Computed values

r2SCAN gives the B_i-O_i defect pair in cubic copper in Fm-3m (separated by 3.86 Å, 1 host atom adjacent to both, 6 Cu around B, 6 Cu around O, 108-site supercell) a change in relaxation volume upon pair formation of 0.0 Å^3, a maximum host-atom displacement of 0.33 Å, a net Bader charge of boron of -0.23 e, a minimum B-Cu distance of 1.90 Å, a net Bader charge of oxygen of -1.15 e and a minimum O-Cu distance of 1.93 Å.